Compound & Space group & Case & Method & Remark & Result & observed \\
\hline
Li2CeN2 & P-3m1 & - & r²SCAN & - & bulk modulus 118 GPa & - \\
CaGeN & C2/m & - & HSE & - & theoretical least direct gap 1.00 eV & - \\
A15 Ti3Hg(210) surface & Pm-3n, #223 & - & r²SCAN & - & surface energy 1.9 J/m2 & - \\
Co3Al2Sn2 & Immm & (114) surface & r²SCAN & - & work function 4.6 eV & - \\
ScV2O6 & Cm, #8 & - & HSE & - & theoretical least direct gap 2.15 eV; density 3.29 g/cm³; energy above competing phases 29 meV/atom & - \\
brucite Mg(OH)2 & P-3m1, #164 & - & r²SCAN+rVV10 & - & density 2.47 g/cm³; energy above competing phases -21 meV/atom; cohesive energy 4.35 eV/atom & density 2.39 g/cm³ (brucite, from specific gravity), cohesive energy 4.16 eV per atom (standard enthalpy of atomisation) \\
Fe3Sn2 & R-3m, #166 & - & GGA-PBEsol & - & bulk modulus 119 GPa & - \\
V4O7F5 & P1 & - & r²SCAN+U & - & net moment 0.0 μB/atom & - \\
Ba3CrN3(0001) surface & P6_3/m, #176 & non-spin-polarized & r²SCAN & - & surface energy 0.6 J/m2 & - \\
RbGe3As3 & Pnma, #62 & - & r²SCAN+rVV10 & - & bulk modulus 24 GPa & - \\
CaMoB3 & P21/m & - & r²SCAN & - & shear modulus 137 GPa; Young's modulus 327 GPa & - \\
RbCu2S3 & C2/m, #12 & - & r²SCAN & - & energy of formation -0.4 eV/atom & - \\
HfVF6 & Fm-3m, #225 & - & a test of r²SCAN+U's magnetic order (no splitting calculated) & not an altermagnet & mean altermagnetic splitting in HSE06 0.000 eV & - \\
Na2CuAs & Cmcm, #63 & - & diffusion Monte Carlo on cohesion (with LDA's fixed nodes) & - & cohesive energy by diffusion Monte Carlo 2.54 eV per atom & - \\
NaCuO2 & C2/m, #12 & - & HSE & - & theoretical least direct gap 2.91 eV & - \\
RaMg2Sb2 & P-3m1, #164 & - & AFQMC on cohesion (against r²SCAN+rVV10) & - & correction by AFQMC to the cohesive energy -0.11 eV per atom & - \\